DFT results

## amorphous InGaZnO4, O atom (bonded to 2 Ga and 1 Zn; 3.57 Å from the defect) at an O vacancy holding two H (charge +2; as one H on metal and a hydroxyl; the missing O was bonded to 1 Ga and 3 Zn; nearest metals Zn at 1.8 Å, Zn at 1.9 Å, Zn at 2.7 Å, Ga at 3.1 Å and In at 3.4 Å)
HSE06 on r2SCAN geometries results
remark: such values missed their lab check; a learned potential made the glass
¹⁷O quadrupolar coupling constant C_Q: 3.91 MHz

## α-quartz SiO2 [P3221], interstitial F next to interstitial H, charge +1, spin 1/2, about C1 symmetry, nucleus: Si with 4 O at 1.60 to 1.63 Å, 3.06 Å from the atom with the most spin
r2SCAN on HSE06 geometries results
remark: HSE06, which gave the structure, may spread the hole too far
spin density integrated over the atom's Voronoi cell: 0.000 electrons

## gas-phase dissociative ionization e⁻ + AsCl2(NHMe) → AsCl2⁺ + NHMe + 2 e⁻
B2GP-PLYP-D3(BJ)//ωB97X-D3(BJ) results
remark: not checked against measurements
thermochemical threshold at 0 K: 11.39 eV

## the gas-phase dissociative electron attachment e⁻ + InF(NH2)2 → InF(NH2) + NH2⁻
B2GP-PLYP-D3(BJ)//ωB97X-D3(BJ) results
remark: not checked against measurements
thermochemical threshold at 0 K: 2.29 eV

## initially clean Si(100)-p(2×2) (asymmetric dimers) with 13.5 Cl/nm² added, recoil ejection of Cl from the surface, kick along the outward normal to the Cl atom, which has 1 Cl-Si bond to the surface and is outermost, 1.18 nm² cell at 0 K
DFT (r2SCAN) results
r(Cl–Si) of the bond to the substrate prior to the kick: 2.04 Å
Bader charge on the kicked Cl atom before the kick: -0.72 e

## reaction Hdmpd* → dmpd* + H* on Ru(10-15), Hdmpd: 2,4-dimethyl-1,3-pentadiene, dmpd: 2,4-dimethylpentadienyl
rev-vdW-DF2 results
remark: not checked against measurements
energy change of the surface reaction, each species adsorbed on its own: -0.65 eV

## amorphous Al2O3 with 7.2 OH per nm², reaction O-H* + MoCl5 → O-MoCl4* + HCl at a full inhibitor layer of ethanethiol (bound by EtSH + OH* → C2H5S* + H2O; 4.5 per nm²), less one molecule per cell,, 1.11 nm² cell, gas at 10 Pa
transition-state theory on HSE06-D3(BJ)//r2SCAN+rVV10 results
remark: not checked against measurements; one patch of a glass that a learned potential made; the slab has a lower form; with estimated vibrations
Arrhenius activation energy referenced to the adsorbed state at 400 °C: 0.80 eV
common logarithm of the forward reaction rate coefficient (per second, from the adsorbed state) at 400 °C: 7.2
lg(k_rev/s⁻¹), T = 400 °C: 8.0
log10 of the reaction probability at 400 °C: -0.2

## dissociation of adsorbed MoO2 into MoO* and O* on Si-terminated Mo3Si(110)
rev-vdW-DF2 results
remark: this method missed its lab check
reaction barrier measured from the adsorbed reactant: 1.22 eV

## single gas-phase pair of neutral Mn and Rh atoms, lowest electronic state found, spin-unrestricted
scalar-relativistic r2SCAN results
spin-squared expectation value ⟨S²⟩ at 2 Å: 6.60

## a-In–Ga–Zn–O with cation ratio In:Ga:Zn = 2:1:3, O atom (bonded to 1 Ga and 3 Zn; 3.37 Å from the defect) at interstitial H (charge +1; as a hydroxyl; nearest metals Zn at 2.5 Å, Zn at 2.5 Å, In at 2.7 Å, Zn at 2.7 Å and In at 3.0 Å)
DFT (r2SCAN) results
remark: such values missed their lab check; a learned potential made the glass; the sign means little, as η is near 1
¹⁷O quadrupolar coupling constant C_Q: -2.10 MHz
quadrupolar asymmetry parameter ηQ: 0.97

## gaseous AlI3, 10 Pa in 100 Pa of N2
unimolecular rate theory on ωB97M-V//PBE0-D3(BJ) results
remark: this method missed its lab check on main-group rates; faster routes may be missing
log k upper limit (base 10, k in s⁻¹) for total one-step unimolecular decomposition at 100 °C: -30.8
log k upper limit (base 10, k in s⁻¹) for total one-step unimolecular decomposition at 200 °C: -21.0
log k upper limit (base 10, k in s⁻¹) for total one-step unimolecular decomposition at 300 °C: -15.3
log k upper limit (base 10, k in s⁻¹) for total one-step unimolecular decomposition at 400 °C: -11.3

## gaseous As(SH)2, name: bis(sulfanyl)arsenic
binary-encounter-Bethe (BEB) theory on Hartree-Fock orbitals with an ωB97M-V threshold results
remark: not checked against measurements
total electron impact ionisation cross-section at 50 eV: 11.9 Å²
total electron impact ionisation cross-section at 70 eV: 11.9 Å²
total electron impact ionisation cross-section at 100 eV: 11.0 Å²
total electron impact ionisation cross-section at 200 eV: 8.10 Å²
total electron impact ionisation cross-section at 500 eV: 4.48 Å²
total electron impact ionisation cross-section at 1000 eV: 2.65 Å²